Computed values

Compound & Space group & Case & Theory & Remark & Result \\
\hline
clean (100) face of silicon with p(2×2)-ordered buckled dimers & - & band of the rock of CH3 bonded to N (mixed with the bend of CH bonded to two C and Hf; antisymmetric N-C stretch of CH3 bonded to N; the 2nd highest in wavenumber of 3 such; 8 modes per cell) at the reacting site after the step HfCp(NMe2)3 → Hf(C5H5)(NMe2)2* + NMe2*, lateral cell size 1.2 nm² & PBEsol & not checked against measurements; the product may have lower forms; rough, from few k-points & integrated IR absorption intensity per cell, summed over both in-plane polarisations 170 km/mol \\
La_Ta in a-Ta75Si25 & - & mean across local environments, one per site & RPBE on r2SCAN geometries & not checked against measurements; a learned potential made the glass & substitutional formation energy referenced to bulk La and bulk Ta 2.95 eV \\
CNH* → CN* + H* step on a θ-CuAl2(101) slab with mixed Al/Cu termination & - & - & rev-vdW-DF2 & not checked against measurements & ΔE_rxn (species adsorbed separately) -0.01 eV \\
the reaction N2H4* → 2 NH2* on Ru(10-15) precovered with 1.8 (Cp) per nm² & - & 1.69 nm² cell & r2SCAN+rVV10//rev-vdW-DF2 & the same calculation in rev-vdW-DF2 missed its lab check on clean surfaces' barriers & forward barrier E_a,fwd, referenced to the adsorbed reactant 0.32 eV; reverse reaction barrier with respect to separately adsorbed products 2.83 eV \\
SiFCH3 adsorbed on Si-terminated ZrSi2(021) (axes c < a < b) & - & - & r2SCAN+rVV10//rev-vdW-DF2 & the same calculation in rev-vdW-DF2 missed its lab check & formation energy with CH4(g), SiH4(g), HF(g) and H2(g) as reference species -1.92 eV \\
an As dangling bond (backed by three Ga) with added Cl near the interface of HfO2 on GaAs(110) & - & 1.1 Å into the GaAs from interface 2, the lower (110) face of GaAs against HfO2 & HSE06 & one site in one model; the passivant also bonds to other atoms & net spin moment, q = 0 0.00 μ_B; nearest-neighbor distance of the Cl atom, to As, charge state 0 2.351 angstrom; IAO charge of the Cl atom, charge state 0 -0.20 e \\
AlN (aluminum nitride) & - & substitutional Mg on the Al site adjacent to substitutional Ca on the Al site (MgAl–CaAl), charge 0, spin 1, about Cs symmetry, nucleus: N with 4 Al at 1.86 to 1.90 Å, 2.79 Å from the atom with the most spin, mean of 2 alike & DD-PBE0 on HSE06 geometries & the ground state is unsure & a_iso(¹⁴N) 1.73 MHz; axial part b of the ¹⁴N hyperfine interaction (A∥ = a_iso + 2b) 1.74 MHz; Voronoi atomic spin population ρ 0.060 electrons \\
decomposition of surface-bound (CH3)2NNH2 to surface-bound CH3N(CH2)NH2 and H on Mo(110) with 10.7 coadsorbed NH per nm² & - & simulation cell of 1.12 nm² in the surface plane & optB88-vdW//rev-vdW-DF2 & the same calculation in rev-vdW-DF2 missed its lab check on clean surfaces' barriers; it binds differently on the clean surface & transition-state energy relative to that on the clean surface, both referenced to the gas phase 1.60 eV \\
gas-phase reaction Ga(SiCl3)Cl2 → GaCl2 + SiCl3 & - & - & a collision-limit estimate on CCSD(T)//PBE0-D3(BJ) & not checked against measurements & log₁₀ of the upper-bound high-pressure-limit rate coefficient in s⁻¹ at 400 °C -2.9 \\
TiO2 & I41/amd & anatase structure, in shear on (010) along [100], other stresses relaxed & r²SCAN & - & lowest vibrational frequency of a small supercell strained 14% in shear (rigid translations removed, imaginary shown as negative) 2.31 THz \\
bare Co(0001) & - & ordered monolayer of the alcohol C12H26O (R-OH → RO* + ½ H2, R = dodecyl), 5.44 molecules per nm², 2 per cell & rev-vdW-DF2 & - & n(gauche) for the tail bonds 0 per cell; mean number of adsorbate–substrate bonds 3 per molecule; mean O_ads–Co_surf bond length 2.01 angstrom \\
the aqueous cleavage of the Si-P bond of SiF3-PH2 (a cluster model of phosphorus-doped silicon) by HF2⁻ & - & 3 further explicit waters, etchant at 1 mol/L, associative path & DLPNO-CCSD(T)/CBS//B3LYP-D4 plus ωB97M-V/SMD solvation & this method missed its lab check; in ωB97M-V/SMD it lies below a neighboring minimum, so is no barrier from that side & relative Gibbs energy of TS4 (Si-P bond breaking, 25 °C, separated reactants set to zero) -112.9 kJ/mol \\